DFT results

compound	method	remark	result
Fm-3m PbSe(110)/P42/mnm SnO2(110) interface, lattice match 3	r²SCAN+rVV10 with HSE06 band edges	-	valence-band edge of PbSe above that of SnO2 3.23 eV; conduction-band edge of PbSe above that of SnO2 0.692 eV
P4/mmm Sr2Nb5O9(001)/Pmmn TaNi3(001) junction	r²SCAN+rVV10	-	work of separation W_sep 2.18 J m-2; shortest interatomic distance across the interface 2.08 Å; contact potential difference -2.07 eV
P-4m2 CdZnTe2(100) [zincblende (110)]/Fd-3m MgSc2S4(110) junction	r²SCAN+rVV10	-	work of separation W_sep 0.541 J m-2; shortest interatomic distance across the interface 2.52 Å; interface dipole Δ 0.922 eV
Im-3m Ta(100)/Fm-3m HfN(100) junction	r²SCAN+rVV10	-	work of separation W_sep 5.00 J m-2; shortest interatomic distance across the interface 2.21 Å; contact potential difference 2.08 eV
Fd-3m YPt2(110)/Cmc21 ZrGeTe4(010) junction	r²SCAN+rVV10	this method failed a lab check: work of separation	work of separation W_sep 1.48 J m-2
Pnma CaZrO3(001)/R-3 CaPtF6(01-12) junction	r²SCAN+rVV10	-	work of separation W_sep 0.999 J m-2; shortest interatomic distance across the interface 2.24 Å; interface dipole Δ -1.04 eV
junction between InGaAs (12.5% In) and In0.5625Ga0.4375As0.5625P0.4375 grown on GaAs(001)	HSE06 + spin-orbit coupling	-	conduction-band edge of In0.5625Ga0.4375As0.5625P0.4375 above that of In0.125Ga0.875As -0.0420 eV; valence-band edge of In0.125Ga0.875As above that of In0.5625Ga0.4375As0.5625P0.4375 0.103 eV; calculated energy gap of In0.125Ga0.875As 1.09 eV; calculated energy gap of In0.5625Ga0.4375As0.5625P0.4375 1.15 eV
Fm-3m ThN(100) on P63mc InN(10-10)	r²SCAN+rVV10	-	shortest interatomic distance across the interface 2.20 Å; interface dipole Δ -2.12 eV
film of Fm-3m Ag(110) on Fd-3m ZnGa2O4(110), lattice match 2	r²SCAN+rVV10 with HSE06 band edges	this method failed a lab check: a barrier's change between two metals on one substrate	electron injection barrier 0.749 eV; hole injection barrier 3.67 eV
Fm-3m YP(100) on I4/mmm Rb2HgO2(001)	r²SCAN+rVV10 with HSE06 band edges	this method failed a lab check: a barrier's change between two metals on one substrate	electron injection barrier 0.188 eV; hole injection barrier 3.20 eV
In(101) on VN(110) (rock salt structure)	r²SCAN+rVV10	-	work of separation W_sep 1.87 J m-2; work of adhesion W_ad (at most 2γ_metal) 1.03 J m-2; contact angle (CA) 0 deg; separation between the metal and substrate slabs 2.13 Å
R-3m Bi2Te3(0001)/P21/c As2S3(010) interface	r²SCAN+rVV10 with HSE06 band edges	-	valence-band edge of Bi2Te3 above that of As2S3 0.826 eV; conduction-band edge of Bi2Te3 above that of As2S3 -1.62 eV